Compound; Space group; Method; Result
Ag₂MgGeTe₄; I4̄2m; HSE06; mean atomic volume 32.1 Å3/atom
Cu₃Ti₃O₈; C2/m; r²SCAN+U; ΔE_f -2.29 eV/atom